{"formula": "Ca₂Cu₉Sc", "sg": "#12", "xc": "hybrid DFT (HSE06)", "average DOS within approximately ±0.4 eV of the Fermi level [states/eV per atom]": 0.407}